When the band of the O-H stretch of hydrogen-bonded OH bonded to Si (the highest in wavenumber of 3 such; one mode per cell) at the reacting site after the step O-H* + Si(nPr)(OMe)3 → O-Si(OMe)3* + C3H8 on α-cristobalite SiO2(101) surface with 4.9 single silanol groups per nm² (cell covering 1.6 square nanometres) is calculated with r2SCAN+rVV10 (remark: such values missed their lab check in r2SCAN+rVV10; the product may have lower forms; rough for a hydrogen-bonded group), the anharmonic vibrational frequency in the Morse approximation is 3411 1/cm.